DFT results

crystal & system & functional & mean distance to the nearest neighbour [Å] & height between the outermost atoms [Å] & distance from a replaced site to the nearest atom of the rest of the film [Å] \\
\hline
Au & film with its surfaces parallel to the (111) planes, about 12 Å thick, with Pt for the outermost Au & DFT (LDA) & 2.808 & 9.137 & 2.799 \\